Computed values

Compound  Space group  Case  Functional  Result
MnP-type chromium phosphide  -  (001) in-plane biaxial strain of +0.75%  PET-OMat-S (machine-learned potential)  strain energy 1.473 meV/atom; direction-averaged in-plane stress σ$_{ip}$ (positive for tension) 2.520 GPa
CdZn5O6  Cm  -1.5% biaxial strain in the (010) plane  DFT (PBE)  strain energy 3.099 meV/atom; direction-averaged in-plane stress σ$_{ip}$ (positive for tension) -2.409 GPa
monoclinic Ni$_2$Fe$_3$  C2/m  under uniaxial strain of -1.5% in the [001] direction  MEAM (force field)  strain energy 2.368 meV/atom; uniaxial stress (tension positive) -4.386 GPa
trigonal Sn$_6$S  P$\bar{3}$1c  (0001)-plane biaxial strain: +1%, cell clamped out of plane  GFN1-xTB (tight binding)  strain energy 4.176 meV/atom; direction-averaged in-plane stress σ$_{ip}$ (positive for tension) 3.118 GPa